With SevenNet-l3i5 (machine-learned potential), we obtain for Fe2SiSe (Cmcm, #63) (remark: doubtful: it relaxed to a cell whose proportions differ from the given one's by over 8%) a volume of 14.7 A^3/atom.
With PBEsol, we obtain for ordered Sc0.5In0.5N (Pmn21, #31) (SL with (m, n) = (2, 2)) a relative permittivity εr (electronic contribution, averaged over directions) of 6.975 and a mean long-wavelength refractive index of 2.641.
Calculations on Hf2Zr2C3S (Cmm2) (2 + 2 superlattice) with r2SCAN yield an average distance d_avg from Zr to the 6 nearest atoms of 2.423 Å.
With optB88-vdW, we obtain for Ba2Au3Al4As (P-4m2, #115) a density of states N(E) averaged over approximately EF ± 0.4 eV of 0.507 states/eV per atom.
With r2SCAN, we obtain for ordered Ta0.5Nb0.5B2 (P6/mmm, #191) (SL with (m, n) = (2, 2)) a bulk elastic modulus of 306 GPa.
With r2SCAN, we obtain for In4P2AsSb (I-4) a calculated E_gap of 0.40 eV.
With PBEsol, we obtain for Sc4Co3Ga (P4/mmm) a formation energy per atom of -0.44 eV atom⁻¹.
Calculations on ordered TiFe2Al0.5Ga0.5 (P4/mmm, #123) (SL with (m, n) = (1, 1)) with r2SCAN-L yield a density of states N(E) averaged over approximately EF ± 0.4 eV of 0.989 states/eV per atom, a spin polarization near the Fermi level of -42.50 % and a largest atomic spin magnetic moment of 0.385 Bohr magnetons.
Calculations on Co2Al2Ge (P-3m1) with SevenNet-l3i5 (machine-learned potential) yield a formation energy per atom of -0.49 eV atom⁻¹.
Calculations on Cu2InAlS2Se2 (P1) with AM05 yield a direction-averaged hole mass mh (harmonic mean) of 0.436 mₑ.
Calculations on Ti2ZnCdMg4 (P4/mmm) (1 + 1 superlattice) with LDA (remark: not the ground state; doubtful: it includes the strain energy of another functional's geometry) yield a formation energy per atom of 0.03 eV atom⁻¹.
Calculations on ordered In2Te0.25Se0.25S0.5 (Pmm2, #25) (SL with (m, n) = (1, 1)) with r2SCAN yield a volume of 26.9 A^3/atom.
With HSE03, we obtain for a sheet of NpO2F2 (two layers, parallel, O over F) an ionisation energy of 9.44 eV.
With PET-OMat-S (machine-learned potential), we obtain for Sc3InSe3S3 (R3) (1 + 1 superlattice) a formation energy per atom of -1.42 eV atom⁻¹.
Calculations on HfZrSSe3 (Pm) with r2SCAN0 yield an optical transition energy (median) of 5.826 eV.
Calculations on ordered IrCoSi0.5Ge0.5 (P4mm, #99) (SL with (m, n) = (1, 1)) with WC yield a magnetic moment per atom of 0.29 μB/atom.
With GFN1-xTB (tight binding), we obtain for NbMoSe4 (R3m, #160) (SL with (m, n) = (2, 2)) a density of states N(E) averaged over approximately EF ± 0.4 eV of 0.514 states/eV per atom.
Calculations on NbCoNi4 (F-43m, #216) with r2SCAN yield a density of states N(E) averaged over approximately EF ± 0.4 eV of 0.708 states/eV per atom, a spin polarization near the Fermi level of -22.90 % and a largest atomic spin magnetic moment of 1.797 Bohr magnetons.
With SevenNet-l3i5 (machine-learned potential), we obtain for ZrNb2Cd (P42/mmc, #131) an elastic stiffness constant C44 of 25.56 GPa, a highest Γ-point phonon frequency of the simulation cell of 230.7 cm^-1 and an isotropic Poisson ratio (VRH) of 0.391.
With optB86b-vdW, we obtain for Ca6Sn2O (P-3m1, #164) (remark: doubtful: it includes the strain energy of another functional's geometry) a formation energy per atom of -1.19 eV atom⁻¹.
Calculations on ZnCdAs4 (P2221) (2 + 2 superlattice) with PBEsol yield a bulk elastic modulus of 50 GPa.
With LC-ωPBE, we obtain for zinc-blende Si0.5Sn0.5 a calculated E_gap of 5.11 eV.
With PET-OMAD-S (machine-learned potential), we obtain for PbCdSTe (R3m, #160) an elastic stiffness constant C44 of 11.39 GPa, a highest Γ-point phonon frequency of the simulation cell of 219.5 cm^-1, an isotropic Poisson ratio (VRH) of 0.358, a polycrystalline P-wave velocity of 2.123 km s⁻¹, a transverse acoustic velocity vT in polycrystalline form of 0.999 km s⁻¹ and a Debye temperature from elastic wave velocities of 105.5 K.
With LDA, we obtain for Y4CdAuZn2 (P2/m, #10) (SL with (m, n) = (2, 2)) a density of states N(E) averaged over approximately EF ± 0.4 eV of 0.840 states/eV per atom.